Compound  Symmetry  Case  Theory  Enthalpy of formation [eV per atom]
YHf7S12  #12  -  r2SCAN  -1.8
Y7Ir6  #139  -  r2SCAN  -0.8
Li2SnH6  #136  -  r2SCAN  0.0
Mg2MnN2  #12  -  r2SCAN+rVV10  -0.8
NdTm3S6  #11  -  r2SCAN  -2.4
Lu6Nb6C11  #12  -  r2SCAN  -0.5
LiInSe  #166  -  r2SCAN+rVV10  -0.9
HfNbC  #156  -  r2SCAN  -0.6
BaPd4Al2Si2  #123  -  r2SCAN  -0.8
CdBe3Te4  #215  -  r2SCAN+rVV10  -0.4
Rb8Hg2Al5VTe16  #111  -  r2SCAN+rVV10  -0.8
Zr3Ta8C7  #12  -  r2SCAN  -0.7
Mo12C  #129  -  r2SCAN  0.0
Lu2Zr2O7  #2  without spin polarization  r2SCAN  -3.7
Ti2V5W2HgCd4  #123  without spin polarization  r2SCAN  0.0
CsHf16Si16Sb9Te7  #8  -  r2SCAN+rVV10  -0.7
Sc4TiTaC5  Cm  -  r2SCAN  -0.8
indium(I) sulfide  #194  -  r2SCAN+rVV10  -0.3
Cu2Nb2Se3S  #19  -  r2SCAN+rVV10  -0.8
YCu6O8  #225  -  r2SCAN  -1.2
Zn3Al4O9  #15  -  HSE06  -2.4
In11Ga12Ge2P23  #156  -  HSE06  -0.3
Ac4FeGa3O12  #167  -  r2SCAN+U  -3.0
Pd3As2Se4  #61  -  PBEsol  -0.4